Task: estimate the r2SCAN molecular dynamics result for one impact of a neutral 50 eV Ar atom on bare alpha-quartz SiO2(0001) capped by Si–O–Si bridges (incident along the normal, aimed at a point 0.1 Å from the highest Si atom, on a line that passes 1.57 Å from O at the top and 1.51 Å from O 0.1 Å below the top, slab at 0 K) (remark: not checked against measurements; one trajectory, not a mean).
Answer: count of broken slab bonds among the remaining atoms after relaxation 1 and newly formed bond count in the slab among the atoms that remain, after relaxation 2

Q: What does r2SCAN molecular dynamics give for one impact of a neutral 5 eV F atom on Br/Si(100)-(2×1) (two Br per dimer, one on each atom) (normal incidence, aimed 0.1 Å from the highest Si atom, on a line passing 0.77 Å from an Br 2.1 Å above the top and 0.10 Å from an Si at the top, slab at 0 K) (remark: not checked against measurements; one trajectory, not a mean)?
A: The substrate broken-bond count (final state) is 0.00.

Task: estimate the PBEsol molecular dynamics result for one impact of a neutral 75 eV Ar atom on fluorinated m-HfO2(-111) (18.3 F/nm²) (θin = 0°, aimed 0.1 Å from the topmost atom, here F, along a line 0.08 Å from F 1.8 Å above the top and 0.69 Å from Hf in the top level, surface at 0 K) (remark: not checked against measurements; one trajectory, not a mean).
Answer: count of broken slab bonds among the remaining atoms after relaxation 18 and newly formed bond count in the slab among the atoms that remain, after relaxation 11